Task: estimate the ωB97M-V/SMD//B3LYP-D4 result for the second transition state in the aqueous cleavage of the Ge-O bond of GeCl(OH)2-OGeH3 (a cluster model of GeO2) by acid hydrolysis with H3O⁺ (3 further explicit waters, etchant at 1 mol/L, associative path; at this point: H transfer).
Answer: Wiberg bond index (WBI) for the Ge-O bond to the departing group 0.44, IAO atomic charge at the Ge centre 1.62 e and q_IAO(leaving O) -0.77 e

Task: estimate the ωB97M-V/SMD//B3LYP-D4 result for the first transition state in the aqueous cleavage of the Ge-O bond of Ge(OH)3-OH by HCl (3 further explicit waters, etchant at 1 mol/L, its parts already together, associative path; at this point: Ge-Cl forms).
Answer: Wiberg bond index (WBI) for the Ge-O bond to the departing group 0.78, IAO atomic charge at the Ge centre 1.70 e, q_IAO(leaving O) -0.86 e and Ge-Cl WBO (bond being formed) 0.27

Q: What does ωB97M-V/SMD//B3LYP-D4 give for the third intermediate in the aqueous cleavage of the Ge-O bond of GeCl3-OGeH3 (a cluster model of GeO2) by H2O2 (keeping its O-O bond) (3 further explicit waters, etchant at 1 mol/L, associative path; at this point: adduct)?
A: The Wiberg bond index (WBI) for the Ge-O bond to the departing group is 0.44, the IAO atomic charge at the Ge centre is 1.27 e and the q_IAO(leaving O) is -0.77 e.

Q: What does ωB97M-V/SMD//B3LYP-D4 give for the fifth transition state in the aqueous cleavage of the Ge-O bond of Ge(OH)F2-OGe(OH)3 (a cluster model of GeO2) by H2O2 (keeping its O-O bond) (3 further explicit waters, etchant at 1 mol/L, associative path; at this point: Ge-O breaks)?
A: The Wiberg bond index (WBI) for the Ge-O bond to the departing group is 0.09, the IAO atomic charge at the Ge centre is 1.80 e and the q_IAO(leaving O) is -0.81 e.

Task: estimate the ωB97M-V/SMD//B3LYP-D4 result for the third transition state in the aqueous cleavage of the Ge-O bond of GeF3-OSiH3 (a cluster model of SiGe's oxide) by HF with H3O⁺ (3 further explicit waters, etchant at 1 mol/L, its parts already together, associative path; at this point: H transfer).
Answer: Wiberg bond index (WBI) for the Ge-O bond to the departing group 0.50, IAO atomic charge at the Ge centre 1.87 e and q_IAO(leaving O) -0.87 e

Task: estimate the ωB97M-V/SMD//B3LYP-D4 result for the third transition state in the aqueous cleavage of the Ge-O bond of Ge(OH)3-OSi(OH)3 (a cluster model of SiGe's oxide) by H2O2 (keeping its O-O bond) (3 further explicit waters, etchant at 1 mol/L, associative path; at this point: Ge-O breaks).
Answer: Wiberg bond index (WBI) for the Ge-O bond to the departing group 0.21, IAO atomic charge at the Ge centre 1.75 e and q_IAO(leaving O) -0.87 e

Q: What does ωB97M-V/SMD//B3LYP-D4 give for the third transition state in the aqueous cleavage of the Ge-O bond of GeCl2(OH)-OGeH3 (a cluster model of GeO2) by H2O2 (keeping its O-O bond) (3 further explicit waters, etchant at 1 mol/L, associative path; at this point: Ge-O breaks)?
A: The Wiberg bond index (WBI) for the Ge-O bond to the departing group is 0.17, the IAO atomic charge at the Ge centre is 1.42 e and the q_IAO(leaving O) is -0.83 e.

Task: estimate the ωB97M-V/SMD//B3LYP-D4 result for the first Ge-O hydrolysis transition state (GeO₂ cluster model Ge(OH)₂F-OGe(OH)₃, aqueous) (3 further explicit waters, in pure water, associative path; at this point: Ge-O forms).
Answer: Wiberg bond index (WBI) for the Ge-O bond to the departing group 0.76, IAO atomic charge at the Ge centre 1.83 e, q_IAO(leaving O) -0.93 e and Ge-O WBO (bond being formed) 0.09